[Meep, on r2SCAN] BaAg4Ga2 [Cmmm]: WGP extinction ratio at 193 nm = 7.4 dB, pass-axis transmittance of the wire grid at 193 nm = 21 %
[Meep, on r2SCAN+U with the gap of HSE06] Ti2VO5 [C2/c], gap: HSE06, wavelength: 193, period: 100, width: 30, height: 200: WGP extinction ratio at 193 nm = 54.5 dB, pass-axis transmittance of the wire grid at 193 nm = 19 %
[Meep, on r2SCAN+rVV10] CaIn2Sb2 [P6_3/mmc]: WGP extinction ratio at 193 nm = 8.3 dB, pass-axis transmittance of the wire grid at 193 nm = 26 %
[Meep, on PBEsol] ScRu3Al2 [P-3m1], gap: HSE06, wavelength: 193, period: 100, width: 30, height: 150: WGP extinction ratio at 193 nm = 17.7 dB, pass-axis transmittance of the wire grid at 193 nm = 29 %
[Meep, on r2SCAN with the gap of HSE06] chalcopyrite ZnSiAs2 [I-42d]: WGP extinction ratio at 193 nm = 21.8 dB, pass-axis transmittance of the wire grid at 193 nm = 36 %
[Meep, on r2SCAN+rVV10] Sc3Bi2Te [C2/m]: WGP extinction ratio at 193 nm = 19.1 dB, pass-axis transmittance of the wire grid at 193 nm = 28 %
[Meep, on r2SCAN] Ni3Zn [Pm-3m]: WGP extinction ratio at 193 nm = 13.3 dB, pass-axis transmittance of the wire grid at 193 nm = 26 %
[Meep, on r2SCAN+rVV10] GdZnGa3 [Pm-3m]: WGP extinction ratio at 193 nm = 10.4 dB, pass-axis transmittance of the wire grid at 193 nm = 29 %
[Meep, on r2SCAN+rVV10 with the gap of HSE06] gamma-Sn3N4, gap: HSE06, wavelength: 193, period: 100, width: 30, height: 100: WGP extinction ratio at 193 nm = 21.6 dB, pass-axis transmittance of the wire grid at 193 nm = 32 %
[Meep, on r2SCAN] HfZn4 [Imma]: WGP extinction ratio at 193 nm = 14.3 dB, pass-axis transmittance of the wire grid at 193 nm = 32 %
[Meep, on r2SCAN with the gap of G0W0@r2SCAN] HgBeSi2N4 [I-4], gap: G0W0, wavelength: 193, period: 100, width: 30, height: 150: WGP extinction ratio at 193 nm = 24.4 dB, pass-axis transmittance of the wire grid at 193 nm = 33 %
[Meep, on r2SCAN with the gap of HSE06] CsGdCdSe3 [Cmcm]: WGP extinction ratio at 193 nm = 30.7 dB, pass-axis transmittance of the wire grid at 193 nm = 27 %
[Meep, on r2SCAN] CoAl6Si2 [P-62m]: WGP extinction ratio at 193 nm = 9.6 dB, pass-axis transmittance of the wire grid at 193 nm = 29 %
[Meep, on r2SCAN] V5C2 [C2/m]: WGP extinction ratio at 193 nm = 22.1 dB, pass-axis transmittance of the wire grid at 193 nm = 34 %
[Meep, on r2SCAN] Ba2N [R-3m]: WGP extinction ratio at 193 nm = 13.2 dB, pass-axis transmittance of the wire grid at 193 nm = 25 %
[Meep, on r2SCAN] MgIrIn5 [P4/mmm]: WGP extinction ratio at 193 nm = 6.1 dB, pass-axis transmittance of the wire grid at 193 nm = 25 %